RuFe3Lu2 (space group P6_3/mmc), double counting: fixed, kelvin: 600 by PBEsol+DMFT at 600 K with a fixed double counting -> magnetic ions' share of the states at the poorer edge of the gap by DMFT, taken as 0 if there is no gap or a wide band sets it 0.00 %
SrNaP (space group P4/nmm) by HSE06 -> calculated band gap 1.9 eV
Ta5Ge (space group P-3c1) by r2SCAN -> density 15.53 g/cm³, energy above competing phases 45 meV/atom, cohesive energy 7.45 eV/atom, states at Fermi level 0.88 per eV per atom
TaTiN2 (space group R-3m) by r2SCAN -> net moment 0.0 μB/atom
Sr3RhO5 (space group P-1) by r2SCAN -> volume 15 Å³/atom
TaLaNaRbO5 (space group P4/nmm) by r2SCANh -> volume 16 Å³/atom
W3Te4 (space group R-3), spin polarisation off by r2SCAN+rVV10 -> volume 26 Å³/atom
In2FeSiSe6 (space group P2_12_12) by r2SCAN+rVV10 -> largest atomic moment 3.32 μB, magnetisation 0.00 T, lead of parallel spins over the best other order -10 meV per magnetic atom
AlBe4O4N (space group Imm2) by r2SCAN -> net moment 0.0 μB/atom
Au2GeMoO6 (space group P3) by r2SCAN (remark: the magnetic order is undecided) -> net moment 0.0 μB/atom
VSiO3 (space group Cmcm) by r2SCAN+U -> energy of formation -2.4 eV/atom
RhCo2Fe2 (space group R-3m) by r2SCAN -> density 9.11 g/cm³, energy above competing phases 50 meV/atom, cohesive energy 4.98 eV/atom, states at Fermi level 0.47 per eV per atom
NiFeMn2B4 (space group Pmma) by r2SCAN -> energy of formation -0.3 eV/atom
Pd4Ni4H (space group C2/m) by r2SCAN -> volume 12 Å³/atom
OsFe4 (space group Fmmm), double counting: fixed, kelvin: 600 by r2SCAN+DMFT at 600 K with a fixed double counting, paramagnetic -> paramagnet's gap by DMFT 0.0 eV
MoN9 (space group Pm-3m) by r2SCAN -> density 1.39 g/cm³, energy above competing phases 618 meV/atom, cohesive energy 4.40 eV/atom